| Formula | System | Functional | Result |
|---|---|---|---|
| gaseous SnHI3 | name: hydridotriiodotin | ωB97X-D3(BJ) | stockholder (Hirshfeld) charge on Sn 0.33 e; stockholder (Hirshfeld) charge on H -0.05 e; Hirshfeld charge on each I atom -0.09 e |
| gaseous Sn(OH)3 | name: trihydroxotin | ωB97X-D3(BJ) | stockholder (Hirshfeld) charge on Sn 0.64 e; q_Hirshfeld per OH ligand -0.21 e; integrated spin density on the Sn atom (Hirshfeld partitioning) 0.60; spin population of each hydroxido ligand (Hirshfeld) 0.13 |
| gaseous SnHMe2 | name: hydridodimethyltin | ωB97X-D3(BJ) | stockholder (Hirshfeld) charge on Sn 0.34 e; Hirshfeld charge on the terminal H atom bonded to the central Sn -0.10 e; net charge on each methyl ligand from Hirshfeld population analysis -0.12 e; integrated spin density on the Sn atom (Hirshfeld partitioning) 0.75; Hirshfeld spin density on the terminal H of the central Sn atom 0.06; spin population (Hirshfeld) of each Me ligand 0.09 |
| gaseous SnH2I2⁻ | doublet, anion of: dihydridodiiodotin | ωB97X-D3(BJ) | stockholder (Hirshfeld) charge on Sn 0.09 e; Hirshfeld charge on each H atom -0.12 e; Hirshfeld charge on each I atom -0.42 e; integrated spin density on the Sn atom (Hirshfeld partitioning) 0.49; spin population (Hirshfeld) of each hydrogen atom 0.04; spin population (Hirshfeld) of each iodine atom 0.21 |
| gaseous SnMe(OMe) | name: methoxo(methyl)tin | ωB97X-D3(BJ) | stockholder (Hirshfeld) charge on Sn 0.43 e; net Hirshfeld charge on the Me ligand -0.16 e; Hirshfeld partial charge on the methoxido ligand -0.27 e |
| gaseous Sn(NEtMe)3⁻ | singlet, anion of: tris(ethylmethylamido)tin | ωB97X-D3(BJ) | stockholder (Hirshfeld) charge on Sn 0.20 e; Hirshfeld charge on each ethylmethylamido ligand -0.39 e |
| gaseous Sn(OtBu)⁺ | singlet, cation of: (tert-butoxo)tin | ωB97X-D3(BJ) | stockholder (Hirshfeld) charge on Sn 0.97 e; OtBu Hirshfeld charge 0.03 e |
| gaseous SnMeBr3 | name: tribromo(methyl)tin | ωB97X-D3(BJ) | stockholder (Hirshfeld) charge on Sn 0.47 e; net Hirshfeld charge on the Me ligand -0.02 e; Hirshfeld charge on each Br atom -0.15 e |
| gaseous SnH2(NCMe)⁺ | doublet, cation of: (acetonitrile)dihydridotin | ωB97X-D3(BJ) | stockholder (Hirshfeld) charge on Sn 0.65 e; Hirshfeld charge on each terminal H atom bonded to the central Sn -0.02 e; Hirshfeld charge on the acetonitrile ligand 0.39 e; integrated spin density on the Sn atom (Hirshfeld partitioning) 0.76; Hirshfeld spin on each terminal H bound directly to the central Sn 0.1; Hirshfeld spin population on the acetonitrile ligand 0.04 |
| gaseous SnH2(iPr)⁺ | singlet, cation of: dihydrido(isopropyl)tin | ωB97X-D3(BJ) | stockholder (Hirshfeld) charge on Sn 0.84 e; Hirshfeld charge on each terminal H atom bonded to the central Sn -0.02 e; Hirshfeld charge on the isopropyl group 0.19 e |
| gaseous SnMe3(O2CH) | name: (formato)trimethyltin | ωB97X-D3(BJ) | stockholder (Hirshfeld) charge on Sn 0.60 e; net charge on each methyl ligand from Hirshfeld population analysis -0.09 e; Hirshfeld charge on the formato ligand -0.32 e |
| gaseous Sn(SiH3)2 | name: bis(silyl)tin | ωB97X-D3(BJ) | stockholder (Hirshfeld) charge on Sn 0.19 e; Hirshfeld charge on each silyl ligand -0.10 e |
| gaseous Sn(OH)4 | name: tetrahydroxotin | ωB97X-D3(BJ) | stockholder (Hirshfeld) charge on Sn 0.82 e; q_Hirshfeld per OH ligand -0.21 e |
| gaseous SnH3(NiPr2)⁺ | doublet, cation of: (diisopropylamido)trihydridotin | ωB97X-D3(BJ) | stockholder (Hirshfeld) charge on Sn 0.55 e; Hirshfeld charge on each terminal H atom bonded to the central Sn -0.04 e; Hirshfeld charge on the diisopropylamido ligand 0.58 e; integrated spin density on the Sn atom (Hirshfeld partitioning) 0.02; Hirshfeld spin on each terminal H bound directly to the central Sn 0; Hirshfeld spin population on the diisopropylamido ligand 0.96 |